Calculated properties

r2SCAN run on Ga2SeS, two-dimensional crystal, strained +1% along both in-plane axes (remark: doubtful) finished: IP = 6.39 eV
WC run on HfWTi2O8 in Imm2 finished: maximum atom-resolved spin moment = 0.855 Bohr magnetons
PBE run on TaSi3C3Sn in Pmm2 finished: ΔHf = 0.29 eV atom⁻¹
SevenNet-l3i5 (machine-learned potential) run on Bi2Ag3SbTe6 in #164 finished: elastic tensor component C44 = 20.20 GPa, Poisson's ratio (Voigt–Reuss–Hill average) = 0.340, isotropic aggregate VP = 3.034 km/s, isotropic aggregate VS = 1.493 km/s, Debye temperature from elastic constants = 161.4 K
PBEsol run on Sn2Pb2Ag in #37 finished: N(E) within ~0.2 eV of EF = 0.486 states/eV per atom
PBE0@PBE run on AlNO4 in #152, +3% shear, axes [0001] and [1-100] finished: computed minimum direct energy gap = 8.748 eV
PBEsol run on PdWGe in #189 (remark: doubtful: it includes the strain energy of another functional's geometry) finished: ΔHf = 0.14 eV atom⁻¹
PBEsol run on MnPb2O4 in #69 finished: maximum atom-resolved spin moment = 2.500 Bohr magnetons
PBEsol run on Sr4MgTi3O10 in I-4m2 finished: N(E) within ~0.4 eV of EF = 0.289 states/eV per atom, energy per atom referenced to the Cm structure = 77.87 meV per atom
SevenNet-l3i5 (machine-learned potential) run on In2O (indium suboxide) in #224 finished: mean atomic volume = 24.0 Å³ per atom
PBEsol run on Ru4GeSi3 in #146 finished: ΔHf = -0.60 eV atom⁻¹
HSE06 run on GaCl3 (gallium trichloride), two-dimensional crystal finished: computed minimum direct energy gap = 5.359 eV
EAM (force field) run on Ag3Co in #187 finished: isotropic shear modulus μ (Hill approximation) = 41.42 GPa, Young's modulus (Voigt–Reuss–Hill average) = 111.5 GPa, elastic tensor component C11 = 184.8 GPa, elastic tensor component C12 = 102.4 GPa, elastic tensor component C13 = 78.04 GPa, elastic tensor component C33 = 197.1 GPa
PET-OMat-S (machine-learned potential) run on Zr5Hf2N7 in #12, C2/m configuration, 48% heteroatomic pairs finished: ΔHf = -1.82 eV atom⁻¹
MACE-MPA-0+D3(BJ) (machine-learned potential) run on Al5Ga2As7 in #5, C2 configuration, 52% heteroatomic pairs finished: ΔHf = -0.40 eV atom⁻¹
PBEsol run on Pb2ZrTiO6 in I4mm (remark: doubtful: it includes the strain energy of another functional's geometry) finished: ΔE vs. Pmm2 order = 6.480 meV per atom